DFT results

orthorhombic ordered Ge₀.₇₅Si₀.₂₅ (space group No. 31), uniaxial strain ε = -0.75% along [001] by GW (G0W0@PBE) -> computed minimum direct energy gap 0.628 eV
MgIn3 (space group I4/mmm) by LDA -> aggregate compressional wave velocity VP 2.978 km s⁻¹, transverse acoustic velocity vT in polycrystalline form 1.111 km s⁻¹, Debye temperature derived from elastic moduli 130.9 K
rhombohedral Hf₂Nb₂CN₃ (space group No. 166) by r2SCAN -> theoretical density 10.92 g/cm3, mean nearest-neighbor separation 2.232 Å, unit-cell parameter a 3.197 Å, lattice parameter c 30.77 Å, average of the 6 shortest interatomic distances from the Nb site 2.224 Å
Sn3S2Se4, sheet by PBEsol -> unit-cell parameter a 6.487 Å, mean nearest-neighbor separation 2.634 Å, thickness d from the bottommost to the topmost atom 3.203 Å
ZrCoH3 (space group Cmcm), +2.25% shear strain between [001] and [010] by PBE -> net magnetization 0.15 Bohr magnetons per atom
monoclinic ordered Sn₀.₅Si₀.₅O₂ (space group No. 3), under biaxial strain of +1.6% in the (100) plane, other dimensions fixed by r2SCAN -> computed minimum direct energy gap 2.771 eV
NiAs-type AuSn, -1.5% biaxial strain parallel to (112̄0) by PBE -> computed Eg 0.00 eV [experimental value: unstrained AuSn (B8_1, P63/mmc): band gap = 0 eV (a metal, no gap)]
monoclinic HfGeSiSe₆ (space group No. 3) by HSE06@PBE -> computed minimum direct energy gap 1.506 eV
orthorhombic ordered W₀.₅Mo₀.₅O₃ (space group No. 74), +1% biaxial strain parallel to (100) by PBE0@PBE -> computed minimum direct energy gap 2.377 eV
half-Heusler VFeSb by r2SCAN -> atomic volume 15.9 Å3/atom
rhombohedral InSbS₂ (space group No. 166) by RPBE -> computed Eg 0.00 eV
GaInPSb (space group Pmm2) by PET-OMAD-S (machine-learned potential) -> lowest ω_opt(Γ) (< 0 if imaginary) 56.40 cm⁻¹